{"compound": "Cu2MnSbS4", "space_group": "Fmm2", "system": "parallel spins", "method": "r2SCAN meta-GGA", "magnetic moment [μB/atom]": 0.51}
{"compound": "La2YBiTe2", "space_group": "Imm2", "system": "under uniaxial strain of +1.2% in the [001] direction", "method": "HSE06 hybrid DFT", "V/N [Å³ per atom]": 33.1}
{"compound": "CuSi", "space_group": "P63/mmc", "method": "OFR2", "remark": "doubtful", "density of states within about 0.2 eV of the Fermi energy [states/eV per atom]": 0.389}
{"compound": "BaSi4O9", "space_group": "C2", "method": "DFT (PBEsol)", "V/N [Å³ per atom]": 11.3}